Computed values

A tin-for-germanium substitution in ordered Ge₀.₁₂₅Si₀.₈₇₅ (P3m1) (substitution level 1/4) was studied in r2SCAN, where its lattice constant a equals 3.877 Å, its lattice constant c equals 12.73 Å, its mean distance from the doped site to its 4 nearest neighbours equals 2.508 Å and its change in volume per atom equals 1.609 %.